Computed values

crystal; symmetry; system; theory; remark; result
alpha-Al2O3; R-3c; La on Al's site next to Y on Al's site, charge -1, spin 1/2, about C1 symmetry, nucleus: O with 3 Al at 1.80 to 2.00 Å and 1 La at 2.43 Å, 3.09 Å from the atom with the most spin; r2SCAN on HSE06 geometries; -; "e²qQ/h for ¹⁷O 3.64 MHz; spin-up minus spin-down electron count in the atom's Voronoi cell 0.061 electrons"
hydroxylated (101) face of α-cristobalite SiO₂ with 4.9 OH nm⁻² present as single silanols; -; "band of the rock of CH3 bonded to N (mixed with the antisymmetric deformation of CH3 bonded to N; Si-N stretch of N bonded to two C and Si; the highest in wavenumber of 4 such; one mode per cell) at the reacting site after the step O-SiMe3* + SiH(NMe2)3 → O-SiH(NMe2)2* + SiMe3(NMe2) (earlier: SiMe3(NMe2) binds at O-H and loses NMe2 as HNMe2), 1.6 nm² supercell"; rev-vdW-DF2; "such values missed their lab check in r2SCAN+rVV10; the product may have lower forms"; harmonic vibrational wavenumber ν̃ 1289 cm⁻¹
amorphous mixed oxide of indium, gallium and zinc in the atomic proportions 1:2:1; -; "Ga atom (bonded to 5 O; 3.93 Å from the defect) at an O vacancy holding two H (charge 0; as two H on metals; the missing O was bonded to 2 Ga and 1 Zn; nearest metals Zn at 1.7 Å, Ga at 1.9 Å, Ga at 2.1 Å, Ga at 3.1 Å and Zn at 3.3 Å)"; r²SCAN; "not checked against measurements; a learned potential made the glass; with the core hole its sign may differ"; "Ga 1s BE shift (initial state only) vs. mean Ga BE of the defect-free film 0.23 eV; Ga 1s binding energy shift in the initial-state approximation, relative to the same atom without the defect -0.07 eV"
nitrogen vacancy near the interface of (11̄00)-oriented GaN with SiO₂; -; 0.5 Å deep in GaN from interface 1, site coordinated by 3 Ga and 1 Si; HISS; "one site in one model; one charge is only metastable; the same calculation in HSE06 missed its lab check"; "defect transition level (-1/-2) above E_V of GaN 4.65 eV; defect transition level (-2/-3) above E_V of GaN 5.30 eV"
cleavage of the Si–C bond in Si(OSiH₃)₂(OH)-CH₃, a molecular model of low-k organosilicate glass, by the NH₂O⁻ ion in water; -; 1 M etchant, 3 more waters treated explicitly, associative channel; B3LYP-D4/C-PCM; "this method missed its lab check; B3LYP-D4 and ωB97M-V disagree, so the saddle may be misplaced"; ΔG at 25 °C from the lower to the upper of the two points defining the ωB97M-V barrier 186.5 kJ mol⁻¹
CSi; #186; recoiling C atom, 4H structure, 0 K, supercell of 192 atoms, struck atom 4-fold coordinated by Si on one of the symmetry-distinct sites, initial velocity ≈3° from [0001̄] and 3° from the line to a bonded atom, aimed 0.1 Å wide of the Si atom 1.9 Å down the path; r2SCAN molecular dynamics; not checked against measurements; stored energy of the relaxed damage for a recoil energy of 106 eV 21.48 eV
amorphous InGaZnO4 with 6.9 OH per nm²; -; reaction O-H* + W(NtBu)2(NMe2)2 → O-W(NtBu)2(NMe2)* + HNMe2 (first ligand exchange), 1.16 nm² cell; r2SCAN+rVV10; "crowded by its periodic images; one patch of a glass that a learned potential made"; computed transition-state bandgap of the thin slab with surface states included 1.21 eV
the reaction MoCp2Cl2(g) + 2 CH3CH2OH(g) → Mo(s) + 2 CpH(g) + 2 CH3CHO(g) + 2 HCl(g); -; -; ωB97M-V with measured sublimation enthalpies; this method missed its lab check; change in enthalpy on reaction, ΔH, at 298 K 1.95 eV
amorphous In-Ga mixed oxide with a molar In-to-Ga ratio of 1:1; -; "O atom (neighbours Ga at 1.96 Å (which has 4 O), Ga at 2.00 Å (4 O), In at 2.15 Å (5 O), In at 2.23 Å (6 O); 2.98 Å from the defect) at an O vacancy (charge +2; the missing O was bonded to 1 In and 2 Ga; nearest metals In at 2.2 Å, Ga at 2.4 Å, Ga at 2.8 Å, In at 2.9 Å and In at 3.4 Å), broadening of 1 eV, energy axis shifted so the ZnO peak matches experiment"; LAK with a full core hole on r2SCAN geometries; "such values missed their lab check; a learned potential made the glass; includes a lasting rearrangement of the glass"; "O K-edge absorption threshold (taken at a cross-section of 0.25 Mb) 532.52 eV; O K-edge XAS centroid (528–548 eV) 538.50 eV; E_peak (O K-edge XAS, peak 1 of 2) 534.0 eV; position of the 2nd of 2 oxygen K-edge absorption peaks 539.7 eV"
amorphous mixed oxide of indium, gallium and zinc in the atomic proportions 3:2:1; -; 24 Ga atoms, quenched, defect-free, sample ID 5; r2SCAN with semicore states; "such values missed their lab check; a learned potential made the glass"; "average absolute nuclear quadrupole coupling constant C_Q of ⁷¹Ga across all sites 15.7 MHz; mean gallium-71 quadrupolar coupling magnitude C_Q for the 17 atoms with 4 oxygen nearest neighbours 14.3 MHz; mean gallium-71 quadrupolar coupling magnitude C_Q for the 5 atoms with 5 oxygen nearest neighbours 20.5 MHz"
amorphous In-Zn oxide (In:Zn = 1:2); -; "O atom (bonded to 2 In and 2 Zn; 2.90 Å from the defect) at an O vacancy holding one H (charge -1; as H on metal; the missing O was bonded to 1 In and 3 Zn; nearest metals Zn at 1.9 Å, Zn at 2.1 Å, In at 2.3 Å, Zn at 2.4 Å and Zn at 2.8 Å)"; r²SCAN; "not checked against measurements; a learned potential made the glass; it may ionize in a larger cell; metals trap two of the electrons, and in HSE06 such forms are almost never as stable as charge +1; without the cell's charged background, about 0.2 eV higher per unit of positive charge; with the core hole its sign may differ"; "O 1s BE shift (initial state only) vs. mean O BE of the defect-free film -0.10 eV; O 1s binding energy shift in the initial-state approximation, relative to the same atom without the defect -0.32 eV"
amorphous In-Ga mixed oxide with a molar In-to-Ga ratio of 2:1; -; "O atom (bonded to 3 In and 1 Ga; 3.70 Å from the defect) at interstitial H (charge -1; as H on metal; nearest metals In at 1.8 Å, Ga at 2.5 Å, Ga at 2.8 Å, Ga at 2.9 Å and Ga at 3.0 Å)"; r²SCAN; "such values missed their lab check; a learned potential made the glass; usually not the lowest form at this charge; includes a lasting rearrangement of the glass"; "¹⁷O QCC (C_Q) 1.27 MHz; quadrupole asymmetry parameter η 0.81"
diffusion of C along the Σ3 (111) symmetric tilt grain boundary with a [11̄0] tilt axis in bcc W; -; -; r²SCAN; this method missed its lab check; "Q ∥ [11̄0] (incl. any defect formation) 2.50 eV; Q ∥ [112̄] (incl. any defect formation) 2.50 eV; minimum activation energy over directions, referenced to bulk diffusion 0.90 eV; Q_gb,min − Q_bulk + E_seg -2.29 eV"
CaF₂(111) facet; -; ligand transfer F* + TiCl4 → Cl* + TiFCl3, which hands Cl to a top Ca atom (originally bonded to 7 F), surface unit cell of 1.52 nm²; transition-state theory on HSE06-D3(BJ)//r2SCAN+rVV10; "r2SCAN+rVV10 missed its lab check on barriers; a higher saddle may lie on the way; the products lie above the transition state"; "log10 of the pseudo-first-order rate constant in s⁻¹ per free site, from the gas at 1 Torr and 350 °C 4.4; log10 of the first-order rate constant in s⁻¹ for reaction of the adsorbed reactant at 150 °C 3.9; log10 of the first-order rate constant in s⁻¹ for reaction of the adsorbed reactant at 250 °C 5.4; log10 of the first-order rate constant in s⁻¹ for reaction of the adsorbed reactant at 350 °C 6.4"
AlI* dissociation to Al* + I* on O-precovered (8.9 nm⁻²) Al/Rh-terminated RhAl(110); -; 1.01 nm² surface supercell; optB88-vdW//rev-vdW-DF2; "the same calculation in rev-vdW-DF2 missed its lab check on clean surfaces' barriers; the surface itself rearranges; may include a further rebuilding of the surface; any barrier to entering the layer is left out"; E_a,app (from the gas-phase reactant) -3.25 eV
amorphous In-Ga-Zn oxide (In:Ga:Zn = 1:3:2); -; "Ga atom (bonded to 5 O; 1.99 Å from the defect) at an O vacancy with one H 3.9 Å away (charge -1; as H on metal; the missing O was bonded to 1 Ga and 3 Zn; the metals nearest to the vacant site are Ga at 1.6 Å, Zn at 1.6 Å, Ga at 2.0 Å, Ga at 3.2 Å and Ga at 3.3 Å)"; HSE06 on r2SCAN geometries; "such values missed their lab check; a learned potential made the glass; it may ionize in a larger cell; metals trap two of the electrons, and in HSE06 such forms are almost never as stable as charge +1"; ⁷¹Ga quadrupolar coupling constant C_Q -16.0 MHz
AlF3 adsorbed on Pt(111); -; -; optB88-vdW//rev-vdW-DF2; the same calculation in rev-vdW-DF2 missed its lab check; "adsorption energy ΔE_ads (exothermic negative) -1.07 eV; formation energy with Al(s), HF(g) and H₂(g) as reference states -5.14 eV"
GeO₂/Ge(001) interface; -; "Ge atom (bonded to 3 O at 1.75 to 1.76 Å and 1 Ge at 2.47 Å; 1.4 Å from the defect's centre; 1.0 Å into the amorphous GeO2 from the interface) at an O vacancy (charge 0; 0.1 Å into the amorphous GeO2 from the interface) in a stack"; r2SCAN ΔSCF on HSE06 geometries; "atoms' shifts narrowly missed their lab check; one small model of the interface"; Ge 2p core-level shift relative to the same atom in the defect-free structure -0.70 eV
sinoite (N₂OSi₂); -; carbon–carbon defect pair (C_N–C_N), charge -1, spin 1/2, about C1 symmetry, nucleus: Si with 1 O at 1.64 Å, 1 N at 1.75 Å and 2 C at 1.75 to 1.80 Å, 1.8 Å from the atom with the most spin; DD-PBE0 on HSE06 geometries; the isotropic part lacks core polarization; "²⁹Si Fermi contact term 37.6 MHz; axial component b of the ²⁹Si hyperfine tensor (A∥ = a + 2b) -0.63 MHz"
clean Ni(111) surface; -; "C atom (in C2H5; bonded to 2 H and C, and to 3 Ni of the surface) of the adsorbed product of the step ZnEt2 → ZnEt* + Et*, at a coverage of 1.20/nm²"; r2SCAN on r2SCAN+rVV10 geometries; the product may have lower forms; "Q_Bader of C (ground state) -0.34 e; Bader atomic charge q(C) in the core-hole final state, hole charge counted -1.12 e; gain in QTAIM electron population of the adsorbate due to the core hole (exaggerates the charge transfer) 0.73"
ZrC; Fm-3m; in tension along [100], other stresses relaxed; r²SCAN; past the first instability in r2SCAN; "stored elastic energy at 25% elongation 467.8 meV per atom; stored elastic energy at 27.5% elongation 525.2 meV per atom"
a regular N atom near the interface of Si3N4 on Si(001); -; 0.1 Å into the Si from interface 1, total charge +1, reaction: H in a bond of the channel → H on the interface's N; r²SCAN; "one path at one site in one model; the products have a lower arrangement; only H's modes are counted; not checked against measurements"; "zero-point energy contribution to the forward reaction barrier for hydrogen (¹H) -0.079 eV; ΔZPE of the forward barrier for D -0.056 eV; zero-point correction to the reverse barrier with hydrogen -0.190 eV; change in reverse barrier height due to zero-point energy, D case -0.134 eV; zero-point energy of the products minus that of the reactants, with hydrogen 0.111 eV; ΔZPE of reaction for D 0.078 eV"
wurtzite GaN; P63mc; B on Ga's site next to Li on Ga's site, charge -2, C1 symmetry, local vibrational mode: the 3rd highest of 8 found about its light atoms, in a phonon gap; r²SCAN; further local modes may be missing; "fractional contribution of the defect's boron atom to the kinetic energy of the mode 0.26; fractional contribution to the kinetic energy of the mode from one nitrogen atom located 1.70 Å from the defect boron 0.22; fractional contribution to the kinetic energy of the mode from one nitrogen atom located 1.55 Å from the defect boron 0.14; fractional contribution to the kinetic energy of the mode from one nitrogen atom located 1.72 Å from the defect boron 0.13; fractional contribution to the kinetic energy of the mode from one nitrogen atom located 1.69 Å from the defect boron 0.04; kinetic energy fraction of the mode localized on a Li atom near the defect 0.03"
amorphous In₃GaZn₂O₈ capped with amorphous Al₂O₃; -; "O atom (bonded to 1 Zn at 1.88 Å, 1 Ga at 1.92 Å and 1 In at 2.05 Å; 1.7 Å from the defect's centre; 5.9 Å into the amorphous In3GaZn2O8 from the interface) at an O vacancy (charge +2; 6.8 Å into the amorphous In3GaZn2O8 from the interface) in a stack"; PBEsol ΔSCF on HSE06 geometries; "atoms' shifts narrowly missed their lab check; one small model of the interface; includes a wider rearrangement of the stack; an unsure alignment"; "O 1s core-level shift relative to the same atom in the defect-free structure -0.28 eV; initial-state O 1s binding energy shift relative to the same atom in the defect-free structure -0.23 eV; O 1s chemical shift due to final-state effects, relative to the same atom in the defect-free system -0.05 eV"
O₂Zr; #29; substitutional zinc on the zirconium site; DD-RSH-CAM; -; "(+2/0) thermodynamic transition level above the valence band edge 1.80 eV; (+2/0) thermodynamic transition level below the conduction band edge 4.68 eV; (0/-2) thermodynamic transition level above the valence band edge 2.10 eV; (0/-2) thermodynamic transition level below the conduction band edge 4.37 eV"
gas-phase abstraction Mo((CH3)3CN)2Cl2 + SiH3 → Mo((CH3)3CN)2Cl + SiH3Cl; -; -; transition-state theory with Eckart tunneling on PBE0-D3(BJ)//ωB97X-D3(BJ); "not checked against measurements; overstated, as the saddle lies below the reactants"; "log10 of the bimolecular rate constant in cm³/(molecule·s) at 100 °C (high-pressure limit) -9.5; log10 of the bimolecular rate constant in cm³/(molecule·s) at 200 °C (high-pressure limit) -10.0; log10 of the bimolecular rate constant in cm³/(molecule·s) at 300 °C (high-pressure limit) -10.6; log10 of the bimolecular rate constant in cm³/(molecule·s) at 400 °C (high-pressure limit) -11.0"
β-N₄Si₃; -; magnesium–titanium defect pair (Mg_Si–Ti_Si), energetically preferred configuration in each charge state; DD-r2SCAN; not checked against measurements; "V_rel (q = 0) 13.2 Å³; biaxial strain coefficient of the formation energy, (001) plane, tensile strain positive, charge state q = 0 -514 meV/%; lowest slope of formation energy vs. tensile strain among defect orientations, uniaxial stress along [100], charge 0 -251 meV/%; highest slope of formation energy vs. tensile strain among defect orientations, uniaxial stress along [100], charge 0 -91 meV/%"
MgZn7Se8; F-43m; Re on Zn's site, an ordered alloy, on the 4b site with 4 Se neighbours at a mean 2.47 Å; DD-RSH-CAM; -; PL band width W(300 K) for electron capture by the +2 state 0.27 eV
acidic Nb–O hydrolysis (cluster: NbO(OH)₂-ONbO(OH)₂, model for: Nb₂O₅, etchant: aq. H₃O⁺); -; 1 M etchant, +3 explicit H2O, hydrolytic cleavage; ωB97M-V/SMD//B3LYP-D4; "this method missed its lab check; the metal has fewer neighbors than in many solids, so may react far more easily than its film; the metal may hold too few waters; ωB97M-V's barriers on metals are below measured ones; forms with a further bridge, which can be much lower, were left out"; "maximum Gibbs energy rise from the reactants or any minimum to a later transition state at 25 °C 29.9 kJ mol⁻¹; log10 of the per-bond transition state theory rate in s⁻¹ at 25 °C in 1 M etchant 7.6"
surface-hydroxylated m-HfO₂(1̄11) (2.3 OH_t and 2.3 OH_br per nm²); -; "W atom (in Cl5W; bonded to 5 Cl, and to O of the surface) of reacted WCl6 (split into Cl5W (on Hf and O) and Cl (on Hf)), at a coverage of 0.76/nm²"; r2SCAN on r2SCAN+rVV10 geometries; other products may be lower; Q_Bader of W (ground state) 2.61 e
aqueous hydrolysis of the silicon–nitrogen bond by H2O in silicon nitride modeled as the Si(NH₂)₃-NH₂ cluster; -; 1 further explicit water, in pure water, an alternative to the lowest path found, associative path; DLPNO-CCSD(T)/CBS//B3LYP-D4 plus ωB97M-V/SMD solvation; "this method missed its lab check; ωB97M-V's Si-N barriers are far below those from measured etch rates"; maximum Gibbs energy rise from the reactants or any minimum to a later transition state at 25 °C 100.9 kJ mol⁻¹
amorphous Ga-Zn mixed oxide with a molar Ga-to-Zn ratio of 1:2; -; Zn atom (bonded to 5 O at 1.96 to 2.30 Å), quenched, defect-free, sample ID 3; r2SCAN with semicore states; "such values missed their lab check; a learned potential made the glass"; nuclear quadrupole coupling constant C_Q of ⁶⁷Zn 20.7 MHz